{"formula": "Pd4Ag3Ga intermetallic", "sg": "I4/mmm", "case": "(100) slab, slab thickness = 6.2 Å", "xc": "PBEsol", "electronic density of states near the Fermi level (within about 0.2 eV) [states/eV per atom]": 0.340}
{"formula": "indium bismuth telluride (In2BiTe)", "sg": "Cmcm", "case": "(010) slab, slab thickness = 8.9 Å", "xc": "r2SCAN", "remark": "doubtful", "electronic density of states near the Fermi level (within about 0.2 eV) [states/eV per atom]": 0.370}
{"formula": "YbHg", "sg": "Pm-3m", "xc": "optB86b-vdW", "remark": "doubtful", "electronic density of states near the Fermi level (within about 0.2 eV) [states/eV per atom]": 0.499, "mean Fermi speed [10⁵ m/s]": 7.407}
{"formula": "La2AgSi", "case": "(010) film, about 9 Å thick (on the ordered crystal's own axes)", "xc": "PBEsol", "electronic density of states near the Fermi level (within about 0.2 eV) [states/eV per atom]": 0.978}
{"formula": "RhGa4", "sg": "P-421c", "xc": "LDA", "electronic density of states near the Fermi level (within about 0.2 eV) [states/eV per atom]": 0.282}
{"formula": "Ca2Mg5Y intermetallic", "sg": "I4/mmm", "case": "(100) slab, slab thickness = 10.7 Å", "xc": "r2SCAN+D3(BJ)-ATM", "electronic density of states near the Fermi level (within about 0.2 eV) [states/eV per atom]": 0.702}
{"formula": "MgNi2In4", "sg": "R-3m", "xc": "r2SCAN+rVV10", "electronic density of states near the Fermi level (within about 0.2 eV) [states/eV per atom]": 0.448}
{"formula": "TiCoSn intermetallic", "sg": "Pnma", "case": "(010) slab, slab thickness = 8.1 Å", "xc": "r2SCAN", "electronic density of states near the Fermi level (within about 0.2 eV) [states/eV per atom]": 0.980}
{"formula": "Y2PTe", "sg": "P63/mmc", "case": "(11-20) surface, 10.1 Å film", "xc": "r2SCAN+SOC", "electronic density of states near the Fermi level (within about 0.2 eV) [states/eV per atom]": 0.305}
{"formula": "LaTi2Ga4 intermetallic", "sg": "I4/mmm", "case": "(101) slab, slab thickness = 12.7 Å", "xc": "HSE06", "electronic density of states near the Fermi level (within about 0.2 eV) [states/eV per atom]": 0.583}
{"formula": "Ni2BiS", "sg": "Pmma", "case": "sheet, 2 layers", "xc": "LDA", "electronic density of states near the Fermi level (within about 0.2 eV) [states/eV per atom]": 0.562}
{"formula": "La2AuGe", "sg": "P4/mmm", "xc": "OFR2", "electronic density of states near the Fermi level (within about 0.2 eV) [states/eV per atom]": 0.926, "mean Fermi speed [10⁵ m/s]": 3.361}
{"formula": "CoCu3 intermetallic", "sg": "C2/m", "case": "(010) slab, slab thickness = 4.9 Å", "xc": "WC", "electronic density of states near the Fermi level (within about 0.2 eV) [states/eV per atom]": 1.078, "maximum spin magnetic moment on a single atom [Bohr magnetons]": 1.857}
{"formula": "W4Mo3 intermetallic", "sg": "C2/m", "case": "(001) slab, slab thickness = 15.6 Å", "xc": "HSE06", "electronic density of states near the Fermi level (within about 0.2 eV) [states/eV per atom]": 0.515}
{"formula": "Sc2RhPd intermetallic", "sg": "P4/mmm", "case": "(110) slab, slab thickness = 6.8 Å", "xc": "r2SCAN", "remark": "doubtful", "electronic density of states near the Fermi level (within about 0.2 eV) [states/eV per atom]": 0.538}
{"formula": "CrRh4 intermetallic", "sg": "I4/m", "case": "(110) slab, slab thickness = 4.2 Å", "xc": "r2SCAN", "electronic density of states near the Fermi level (within about 0.2 eV) [states/eV per atom]": 1.294, "spin polarization around the Fermi energy [%]": 33.39, "maximum spin magnetic moment on a single atom [Bohr magnetons]": 2.961}